DFT results

We ran PBEsol on HSE06 geometries on an Al_Ga-Vac_Ga pair in GaN (charge -2, spin 1/2, about C1 symmetry, nucleus: Ga with 4 N at 1.92 to 1.95 Å, 1.93 Å from the atom with the most spin) (remark: the isotropic part lacks core polarization) and found that its gallium-69 contact hyperfine constant is -72.1 MHz and its axial hyperfine coupling constant b of ⁶⁹Ga (with A∥ = a + 2b) is 2.93 MHz.